Task: estimate the r2SCAN+rVV10 result for P63/mmc Hf(0001) on Pnna BiTaO4(010), fit 2 (remark: this method failed a lab check: work of separation).
Answer: work of interfacial separation 2.07 J m-2

Task: estimate the r2SCAN meta-GGA result for AlZr on amorphous Al2O3 (remark: a learned potential made the glass).
Answer: electrode work function (WF) after interface cleavage 3.71 eV and work of adhesion W_ad for rigid separation 2.00 J m-2

Q: What does r2SCAN meta-GGA give for Ge-doped Al at 550 K?
A: The free energy of solute segregation to grain boundaries is -0.369 eV, the minimum segregation energy is -0.427 eV and the solute-induced volume change ΔV per solute atom is 1.99 Å³.

Task: estimate the r2SCAN+rVV10 with HSE06 band edges result for Sm2O2Se(01-11) contacted by Mg(10-11) (remark: this method failed a lab check: a barrier's change between two metals on one substrate; 4f levels left out).
Answer: Schottky barrier height for electrons 0.672 eV and Schottky barrier height for holes 2.30 eV

Task: estimate the r2SCAN+rVV10 result for Ba2Nb5O9(001)/Al(110), coincidence cell 3.
Answer: work of interfacial separation 1.24 J m-2, shortest interatomic distance across the interface 1.90 Å and contact potential difference -1.37 eV

Task: estimate the r2SCAN+rVV10 with HSE06 band edges result for the Mg2GeO4(111)/TiP2S6(100) heterojunction.
Answer: VBO (Mg2GeO4 − TiP2S6) -2.14 eV and CBO (Mg2GeO4 − TiP2S6) 0.788 eV

Q: What does r2SCAN+rVV10 give for Na2O(111)/MgTi2O5(001)?
A: The work of interfacial separation is 1.12 J m-2, the shortest interatomic distance across the interface is 2.01 Å and the interfacial dipole energy is -2.42 eV.

Q: What does r2SCAN meta-GGA give for Sc5Ti3N8 [R-3m]?
A: The magnetic moment is 0.00 μB/atom.

Task: estimate the r2SCAN meta-GGA result for Ti2NbB4 [Imm2].
Answer: mean atomic volume 9.9 Å³/atom

Q: What does r2SCAN+rVV10 with HSE06 band edges give for the GaP(111)A/ε-GaSe(0001) heterojunction, coincidence cell 2?
A: The VBO (GaP − GaSe) is 1.06 eV and the CBO (GaP − GaSe) is 1.49 eV.

Task: estimate the r2SCAN+rVV10 result for Cd(0001)/PoO2(111) (remark: this method failed a lab check: work of separation).
Answer: work of interfacial separation 0.510 J m-2

Q: What does HSE06+SOC give for the Zn0.5625Cd0.25Mg0.1875Te/CdSeTe (Te fraction 0.125) heterojunction, strained to GaSb (001)?
A: The CBO (CdSe0.875Te0.125 − Zn0.5625Cd0.25Mg0.1875Te) is -1.16 eV, the VBO (Zn0.5625Cd0.25Mg0.1875Te − CdSe0.875Te0.125) is 0.514 eV, the calculated band gap of Zn0.5625Cd0.25Mg0.1875Te is 1.88 eV and the calculated band gap of CdSe0.875Te0.125 is 1.23 eV.

Q: What does r2SCAN+rVV10 give for ScAlN2(010) [wurtzite (10-10)]/monoclinic HfZrO4(001) [ferroelectric hafnia (100)]?
A: The work of interfacial separation is 2.15 J m-2, the shortest interatomic distance across the interface is 2.05 Å and the interfacial dipole energy is -2.19 eV.

Q: What does HSE06+SOC give for GaN/Al0.125Ga0.875N on GaN(10−10)?
A: The CBO (Al0.125Ga0.875N − GaN) is 0.124 eV, the calculated band gap of GaN is 3.22 eV and the calculated band gap of Al0.125Ga0.875N is 3.42 eV.

Task: estimate the r2SCAN+rVV10 result for Mn2Au(001)/Cu(100), coincidence cell 2.
Answer: work of interfacial separation 2.88 J m-2, shortest interatomic distance across the interface 2.44 Å and contact potential difference 0.00325 eV

Task: estimate the r2SCAN+rVV10 result for LuTaO4(11-1)/CaBr2(100).
Answer: work of interfacial separation 0.441 J m-2, shortest interatomic distance across the interface 2.28 Å and interfacial dipole energy -1.24 eV

Task: estimate the r2SCAN+rVV10 result for hexagonal C(0001)/Zn2PN3(100).
Answer: shortest interatomic distance across the interface 2.81 Å and interfacial dipole energy -0.406 eV

Task: estimate the r2SCAN+rVV10 result for R3m GeTe(11-20) on P-3m1 Nd2O3(01-11).
Answer: work of interfacial separation 0.756 J m-2, shortest interatomic distance across the interface 1.85 Å and interfacial dipole energy 1.10 eV

Q: What does r2SCAN+rVV10 give for Ti2O(10-10)/Cu2HgSiSe4(010) (remark: this method failed a lab check: work of separation)?
A: The work of interfacial separation is 3.08 J m-2.

Q: What does r2SCAN+rVV10 give for P6/mmm NbAu2(11-20) on P63mc MoN(10-10)?
A: The work of interfacial separation is 3.45 J m-2, the shortest interatomic distance across the interface is 2.00 Å and the contact potential difference is 0.760 eV.

Q: What does r2SCAN+rVV10 with HSE06 band edges give for the ML PdS2/TaC(100) interface (remark: this method failed a lab check: a barrier's change between two contacts, against spectra)?
A: The Schottky barrier height for electrons is 0.653 eV and the Schottky barrier height for holes is 1.58 eV.

Q: What does r2SCAN+rVV10 with HSE06 band edges give for K2PtCl6(110) contacted by Pd(111), coincidence cell 3 (remark: this method failed a lab check: a barrier's change between two metals on one substrate)?
A: The Schottky barrier height for electrons is 0.323 eV and the Schottky barrier height for holes is 2.60 eV.

Q: What does r2SCAN+rVV10 with HSE06 band edges give for P21/c Ag2SiS3(10-1) on P-3m1 BaMg2P2(0001)?
A: The VBO (Ag2SiS3 − BaMg2P2) is -1.47 eV and the CBO (Ag2SiS3 − BaMg2P2) is -0.718 eV.

Q: What does r2SCAN+rVV10 with HSE06 band edges give for R-3m RbLuO2(0001) on P42/mnm TiO2(110)?
A: The VBO (RbLuO2 − TiO2) is 2.17 eV and the CBO (RbLuO2 − TiO2) is 3.97 eV.

Task: estimate the r2SCAN+rVV10 result for Pt(100)/Sr2TiO4(001) (remark: this method failed a lab check: work of separation).
Answer: work of interfacial separation 1.46 J m-2

Task: estimate the r2SCAN+rVV10 with HSE06 band edges result for Cmce P(010) on Fm-3m NaF(100).
Answer: VBO (P − NaF) 3.90 eV and CBO (P − NaF) -4.54 eV

In the lab, Ti on AlSb shows a Schottky barrier for holes of 0.53 eV (p-type).
Q: What does r2SCAN with HSE06 band edges give for the Ti/AlSb(110) metal-semiconductor junction (remark: this method failed a lab check: a barrier's change between two contacts on one III–V crystal; this method failed a lab check: a barrier's change between two nitrides or other such compounds on Si or Ge)?
A: The Schottky barrier height for electrons is 0.694 eV and the Schottky barrier height for holes is 0.877 eV.

Task: estimate the r2SCAN+rVV10 with HSE06 band edges result for hexagonal MoS2(0001) contacted by ZrRh3(100), coincidence cell 2 (remark: this method failed a lab check: a barrier's change between two metals on one substrate).
Answer: Schottky barrier height for electrons 0.587 eV and Schottky barrier height for holes 0.859 eV

Q: What does r2SCAN+rVV10 give for P6/mmm SrPd5(10-10) on Fm-3m CaO(100) (remark: this method failed a lab check: work of separation)?
A: The work of interfacial separation is 1.15 J m-2.

Task: estimate the r2SCAN meta-GGA result for the Gd3Si5/CdTe(001) metal-semiconductor junction.
Answer: interface energy -0.0249 J m-2

Task: estimate the r2SCAN+rVV10 with HSE06 band edges result for the WSe2/HfNBr vdW heterojunction (remark: this method failed a lab check: barrier for holes).
Answer: VBO (HfNBr − WSe2) -1.77 eV

Task: estimate the r2SCAN+rVV10 result for Ag(100)/Cu3NbSe4(100).
Answer: shortest interatomic distance across the interface 2.59 Å